{"formula": "TiGeO4", "sg": "Cmmm", "xc": "r²SCAN", "mass per unit volume [g/cm³]": 5.17, "signed distance to the hull of all other phases (positive above) [meV per atom]": 15, "atomization energy per atom [eV per atom]": 5.88}